Calculated properties

We ran LDA on a neutral Mo vacancy in Ta2W2MoN5 in P-6m2 (40-atom cell, from the pure elements) (remark: doubtful: it includes the strain energy of another functional's geometry) and found that its E_f is -0.40 eV.
When the (110) surface of CaZnIn4 in Cmcm (13.0 Å film) is calculated with LDA (remark: doubtful: it includes the strain energy of another functional's geometry), the E_surf is 0.80 J m-2.
We ran PET-OMat-S (machine-learned potential) on Ge substituting for Bi in BaBi2Al2O7 in R32 (1 in 8) and found that its substitution energy is -0.28 eV.
When rhombohedral Ti₃TaNb₃C₇ in R3m, No. 160 is calculated with vdW-DF, the density of states N(E) averaged over approximately E_F ± 0.4 eV is 0.312 states/eV per atom.